[PBE] InGaS2, sheet: electron effective mass = 0.22 m_e
[B3PW91] TiGeO4 (F-43m, #216), under an applied pressure of 3 GPa: computed band gap = 6.45 eV
[r²SCAN] FeZn3Cr8O16 (Pmm2, #25): largest spin moment on one atom = 3.590 μB
[MS2] Bi2InSbTe6, 2D slab (remark: doubtful): ionization potential = 5.38 eV